Simulation summary

PBE gives the tetragonal O6 Sr2 Ti1 Zr1 (100) surface (space group I4/m) (5.6 Å film) an E_vac − E_CBM of 1.78 eV.
PW91 gives the trigonal ordered Mg0.5Zn0.5Se (11-20) surface (space group P3m1) (8.3 Å film) an E_vac − E_CBM of 3.79 eV.
PBEsol predicts that a sheet of In3Ga3S3TeSe2 (remark: doubtful) has an E_vac − E_CBM of 3.78 eV.
PBE gives the (11-20) surface of Pb3SeTe2 (space group P-3m1) (4.6 Å film) an E_vac − E_CBM of 3.55 eV.